First-principles data

* monoclinic ZrO2 in P21/c, +0.75% biaxial strain in the (001) plane: GGA-PBE (remark: doubtful) mean electron mass 1.66 m_e
* cassiterite (tin dioxide): GLLB-SC mean electron mass 0.25 m_e; vs measured: electron mass = 0.3 m_e (density-of-states)